Crystal  Case  Method  Remark  Segregation energy from the same defect in bulk MoSi2 (negative if bound) [eV]
diffusion of the Si self-interstitial along the coincidence interface of tetragonal MoSi2(110) with Ti-terminated TiN(111)  commensurate 4:9 interface supercell, rotated 0.1°, TiN strained 0.9%/0.6%  RPBE  the same calculation in r2SCAN missed its lab check; an idealized interface  -1.70